First-principles data

formula & system & functional & remark & log10 of the uptake rate ratio of W(110) to Si$_{3}$N$_{4}$ at 250 °C & log10 of the uptake rate ratio of W(110) to Si$_{3}$N$_{4}$ at 400 °C & log10 of the uptake rate ratio of W(110) to Si$_{3}$N$_{4}$ at 550 °C \\
\hline
bare W(110) versus amorphous Si$_{3}$N$_{4}$ with 4.3 NH$_{2}$ and 4.3 NH per nm² & initial uptake of MoCl5 after the inhibitor diethyl disulfide (100 Pa; a full layer wherever it stays), precursor gas at 10 Pa & transition-state theory on r2SCAN+rVV10 (no better than guessing on published processes) & this method missed its lab check on sticking probabilities; first steps on ideal surfaces, not a film's selectivity; one patch of a glass that a learned potential made; the slab has a lower form; this approach missed its lab check on selectivity; uptake on Si3N4 may be too high; uptake on W(110) is rough & 0.0 & 0.1 & 0.5 \\